Calculated properties

Hf3ZrSe8 (P2/m)
functional: HSE06
computed band gap: 0.6 eV

Ba2SrSiCl2 (Immm)
functional: r²SCAN
remark: doubtful: the gap is so narrow that the bands may be crossed or inverted
computed band gap: 0.1 eV

CaMgAgY (F-43m)
functional: PBEsol
computed band gap: 0.0 eV

La₃AlS (Pm-3m)
functional: WC
computed band gap: 0.0 eV

Ba2LaRuO6 (P-1), +0.5% biaxial strain in the (100) plane
functional: HSE06
remark: not the ground state
computed band gap: 2.2 eV

AlGaSe₂ (Cm), using the AlGaTe₂ cell parameters
functional: DD-PBE0
computed band gap: 2.1 eV

ScAgAlSn (Pmmm), using the ScAgGaSn cell parameters
functional: r²SCAN
computed band gap: 0.0 eV

GaAl₂PAs₂ (P3m1), at 1 gigapascals
functional: HSE06
computed band gap: 1.9 eV